Computed values

crystal  space group  theory  result  lab value
GaAu  Pnma, no. 62  r2SCAN+rVV10, from the Fermi surface  mean plasma energy ħω_p 6.41 eV  -
AgInGa2As2S2  Pmm2  hybrid DFT (HSE06)  calculated bandgap 0.93 eV  -
HgScHo  Pnma, no. 62  DFT (r2SCAN)  electron group velocity at the Fermi surface 2.80 10⁵ m/s  -
TiLi$_2$S$_3$  C2/m, no. 12  hybrid DFT (HSE06)  electron Fermi-surface complexity factor calculated with the HSE06 hybrid functional 2; m$_e$* (HSE06, lightest direction) 0.45 m0; maximum eigenvalue of the electron effective mass tensor at the HSE06 level 6.49 m0; smallest HSE06 direct gap between the first and second conduction bands near the band edge 0.28 eV; assured electron complexity factor (HSE06) 2; assured m*$_{DOS}$,e (HSE06) 1.52 m0  -
Sc3S4  Cmmm  r2SCAN, from the Fermi surface  mean plasma energy ħω_p 3.70 eV  -
MoO3  Cc  r2SCAN+U  K$_0$ 33 GPa  -
Pt2HfO6  Cmmm  hybrid DFT (HSE06)  calculated direct band gap 1.91 eV  -
TaScB$_4$  Pbam, no. 55  DFT (r2SCAN)  net magnetic moment μ 0.00 μB/atom  -
PdMgF$_6$  R$\bar{3}$, no. 148  DFT (r2SCAN)  density 4.26 g/cm^3; decomposition energy (negative if stable) -68 meV/atom; E$_{coh}$ 3.73 eV/atom  density = 4.21 g/cm³ (LiSbF6 type, X-ray)
NbHfONS$_2$  P2$_1$, no. 4  r2SCAN+rVV10  density 6.89 g/cm^3; decomposition energy (negative if stable) 44 meV/atom; E$_{coh}$ 6.51 eV/atom  -
GeSe  R-3m  r2SCAN+rVV10  net magnetic moment μ 0.00 μB/atom  -
(100) Mg$_2$AsN$_3$ surface  Cmc2$_1$, no. 36  DFT (r2SCAN)  valence band maximum below the vacuum level 4.50 eV  -